Computed values

1. Hf₂TiN (Cmmm, #65): HSE06 theoretical band gap 0.00 eV
2. Mg2HfGeO6 (R3), R3 order with 100% unlike pairs: PBEsol energy relative to the R3 order with 46% unlike pairs -1.248 meV/atom
3. CuAlF5 (Immm): optB88-vdW (remark: doubtful: it includes the strain energy of another functional's geometry) formation energy -2.83 eV per atom
4. Rb₂TaSBr₅ (I4mm, #107): EV93 (remark: doubtful) mean electron effective mass 1.55 electron masses
5. Mg₄ZnSeTe₄ (Cm, #8), biaxial ε∥ = +2.25%, (001) plane: r2SCAN hole mass (harmonic mean over directions) 0.495 m_e, energy relative to the unstrained cell 5.410 meV/atom, mean in-plane stress, positive in tension 1.222 GPa
6. Mo₃Co₄Ni₅ (P4/mmm, #123), uniaxial [110] strain of -0.75%: r2SCAN volume 11.4 Å³ per atom
7. Y₂Zn₂Tl (P4/mbm, #127): vdW-DF-cx (remark: doubtful) density of states within about 0.2 eV of the Fermi level 0.717 states/eV per atom
8. In3Ga4AlAs8 (Pm), +1% biaxial strain in the (010) plane: LDA volume 24.5 Å³ per atom
9. CS₁₄ (R3̄m, #166), biaxial ε∥ = +1.5%, (0001) plane: rVV10 hole mass (harmonic mean over directions) 2.733 m_e, energy relative to the unstrained cell 0.815 meV/atom, mean in-plane stress, positive in tension 0.331 GPa
10. SrPbV₂O₈ (P3̄, #147): HSEsol theoretical smallest direct gap 3.872 eV
11. ScPt₅In₂ (I4/mmm, #139), biaxial ε∥ = -1.5%, (001) plane: PBEsol theoretical band gap 0.00 eV
12. BaInP (P63/mmc): PET-OMat-S (machine-learned potential) formation energy -0.51 eV per atom